* O2 V1(010) slab (P-1, No. 2), 5.0 Å thick film: r2SCAN net spin moment 0.33 Bohr magnetons per atom
* DyY2PdIn5 (Amm2): r2SCAN net spin moment 0.51 Bohr magnetons per atom
* Co5 Sc1 Zr4(110) slab (P4/mmm, No. 123), 8.9 Å thick film: r2SCAN net spin moment 0.26 Bohr magnetons per atom
* Ni1 Pt3(11-20) slab (R-3m, No. 166), 4.1 Å thick film: PBEsol net spin moment 0.61 Bohr magnetons per atom